Na2AgAlP2 (sodium silver aluminum phosphide) (Ibam) by DD-r2SCANH with spin-orbit coupling => energy by which the lowest direct gap exceeds the band gap with the DD-r2SCANH functional 0.00 eV